The reaction HCl(g) → HCl(surface, split or whole) on initially bare α-MoO3(010), after adsorbing 10.8 HCl per nm² (1.29 nm² cell) was studied in HSE06//r²SCAN+rVV10 (remark: not checked against measurements; a rebuilt layer, which a real surface needn't reach; the slab may be too thin), where its avg. reaction energy, zero to current coverage equals -0.22 eV and its average ΔE of reaction over the coverage range from 7.0 per nm² to the present coverage equals -0.17 eV.

The reaction OH(surface) + 1/2 F2(g) → F(surface) + 1/2 O2(g) + 1/2 H2(g) on Si(111), with one OH on each top Si atom, after replacing 2.6 OH per nm² by F (1.15 nm² cell) was studied in rev-vdW-DF2//r²SCAN+rVV10 (remark: r2SCAN+rVV10 missed its lab check on metals), where its avg. reaction energy, zero to current coverage equals -0.59 eV.

The reaction HBr(g) → HBr(surface, split or whole) on initially bare GaN(10-10), after adsorbing 3.0 HBr per nm² (0.99 nm² cell) was studied in HSE06//r²SCAN+rVV10 (remark: not checked against measurements), where its avg. reaction energy, zero to current coverage equals -3.10 eV and its average ΔE of reaction over the coverage range from 2.0 per nm² to the present coverage equals -2.83 eV.

Within r²SCAN+rVV10, the reaction 1/2 I2(g) → I(surface) on I/Al(100) with 0.8 I atoms nm⁻² adsorbed on the originally clean surface (1.27 nm² cell) (remark: this method missed its lab check) is found to have an avg. reaction energy, zero to current coverage of -1.43 eV.

The reaction O(surface) + 1/2 S2(g) → S(surface) + 1/2 O2(g) on initially bare tetragonal SrTiO3(001), TiO2-ended, after replacing 9.9 O per nm² by S (1.21 nm² cell) was studied in r²SCAN+rVV10 (remark: not checked against measurements; a rebuilt layer, which a real surface needn't reach), where its avg. reaction energy, zero to current coverage equals 1.82 eV.

Within rev-vdW-DF2//r²SCAN+rVV10, the reaction N(surface) + 3/2 F2(g) → 3 F(surface) + 1/2 N2(g) on originally bare ZrN(100) in which 1.2 N per nm² were replaced by 3 F apiece (0.84 nm² cell) (remark: not checked against measurements) is found to have an avg. reaction energy, zero to current coverage of -11.30 eV.

Within RPBE//r²SCAN+rVV10, the reaction O(surface) + 2 HF(g) → 2 F(surface) + H2O(g) on α-quartz SiO2(0001) with 9.7 F per nm², after replacing 1.4 O per nm² by 2 F each (1.44 nm² cell) (remark: not checked against measurements) is found to have an avg. reaction energy, zero to current coverage of -0.62 eV and an average ΔE of reaction over the coverage range from 0.7 per nm² to the present coverage of -0.67 eV.

Within RPBE//r²SCAN+rVV10, the reaction Cl(g) → Cl(surface) on Cl/Au(100) with 8.9 Cl atoms nm⁻² adsorbed on the originally clean surface (1.34 nm² cell) (remark: r2SCAN+rVV10 missed its lab check; a rebuilt layer, which a real surface needn't reach) is found to have an avg. reaction energy, zero to current coverage of -1.81 eV.

The reaction I(g) → I(surface) on InP(110) surface carrying 12.2 adsorbed iodine atoms per nm², with no adsorbates beforehand (1.47 nm² cell) was studied in HSE06//r²SCAN+rVV10 (remark: r2SCAN+rVV10 missed its lab check on metals; a lower structure may exist; a rebuilt layer, which a real surface needn't reach), where its avg. reaction energy, zero to current coverage equals -1.69 eV.

Within HSE06//r²SCAN+rVV10, the reaction HF(g) → HF(surface, split or whole) on initially bare a-InGaZnO4 with 3.4 HF adsorbed per nm² (1.16 nm² cell) (remark: not checked against measurements; a rebuilt layer, which a real surface needn't reach; one patch of a glass that a learned potential made) is found to have an avg. reaction energy, zero to current coverage of -1.69 eV and an average ΔE of reaction over the coverage range from 1.7 per nm² to the present coverage of -1.75 eV.

The reaction 1/2 O2(g) → O(surface) on O/Ag(111) with 1.2 O atoms nm⁻² adsorbed on the originally clean surface (0.86 nm² cell) was studied in r²SCAN+rVV10 (remark: this method missed its lab check), where its avg. reaction energy, zero to current coverage equals -0.66 eV.

Within rev-vdW-DF2//r²SCAN+rVV10, the reaction I(g) → I(surface) on I/Ru(10-10) with 13.1 I atoms nm⁻² adsorbed on the originally clean surface (0.92 nm² cell) (remark: r2SCAN+rVV10 missed its lab check; a rebuilt layer, which a real surface needn't reach; its electronic state is in doubt; r2SCAN+rVV10's magnetism here may be an artefact) is found to have an avg. reaction energy, zero to current coverage of -2.33 eV.

The reaction 1/2 I2(g) → I(surface) on rearranged form of bare C54-TiSi2(001), after adsorbing 0.6 I per nm² (1.57 nm² cell) was studied in rev-vdW-DF2//r²SCAN+rVV10 (remark: not checked against measurements), where its avg. reaction energy, zero to current coverage equals -1.94 eV.

The reaction I(g) → I(surface) on I/Rh(111) with 4.0 I atoms nm⁻² adsorbed on the originally clean surface (0.75 nm² cell) was studied in rev-vdW-DF2//r²SCAN+rVV10 (remark: r2SCAN+rVV10 missed its lab check; r2SCAN+rVV10's magnetism here may be an artefact), where its avg. reaction energy, zero to current coverage equals -3.32 eV.

Within r²SCAN+rVV10, the reaction 1/2 H2(g) → H(surface) on initially bare Si0.5Ge0.5(100), with buckled dimers (p(2×2)), after adsorbing 1.6 H per nm² (1.23 nm² cell) (remark: this method missed its lab check on metals; one random arrangement of the alloy) is found to have an avg. reaction energy, zero to current coverage of -0.80 eV.